DFT results

- Y at the Σ7 (321)[-111] symmetric tilt grain boundary in bcc Mo, most stable site, one solute atom per 0.93 nm²: r2SCAN meta-GGA r_min(Y–Mo) measured from the solute 2.83 Å, Bader charge on the Y solute atom 1.42 e, V_Voronoi of the Y solute 20.4 Å3